According to DFT-PBEsol, the band of the symmetric C-H stretch of CH3 bonded to N (2 modes per cell) at the reacting site after the step N-H* + Hf(NEtMe)4 → N-Hf(NEtMe)3* + HNEtMe on α-cristobalite SiO2(101) with 4.9 NH2 per nm² (1.6 nm² cell) (remark: not checked against measurements; one of several forms of this termination; the product may have lower forms; rough, from few k-points) has an absolute IR intensity A per cell (E ∥ surface, both directions summed) of 100 km/mol.
According to rev-vdW-DF2, the band of the rock of SiH2 bonded to Cl and Ge (one mode per cell) at the reacting site after the step SiH2Cl2(g) → SiH2Cl* + Cl* (at two bonded surface atoms (bare Ge and bare Ge)) on (110)-oriented silicon with hydrogen surface termination outside the reaction site (1.3 nm² surface cell) (remark: not checked against measurements; the product may have lower forms) has an infrared intensity per cell for polarization perpendicular to the surface of 0.4 km/mol.
At the DFT-PBEsol level, the band of the symmetric Si-C stretch of CH3 bonded to Si (mixed with the Si-N stretch of N bonded to two C and Si; one mode per cell) at the reacting site after the step N-H* + SiMe2(NMe2)2 → N-SiMe2(NMe2)* + HNMe2 on β-Si$_3$N$_4$(0001) surface terminated with 6.0 NH$_2$ and 6.0 NH per nm² (1.5 nm² surface cell) (remark: not checked against measurements; the product may have lower forms; rough, from few k-points) shows an absolute IR intensity A per cell (E ∥ surface, both directions summed) of 52 km/mol.